First-principles data

Crystal; Space group; Functional; Root-mean-square band velocity at EF [10⁵ m/s]; Drude plasma frequency for E ∥ a [eV]; Intraband plasma frequency for b-axis polarisation [eV]; Plasma frequency ωp along c [eV]
ScTiTe2; P-3m1; r2SCAN; 2.57; 2.05; 2.05; 1.73
LiBa3Ca4; R-3m; r2SCAN; 2.15; 1.73; 1.73; 1.97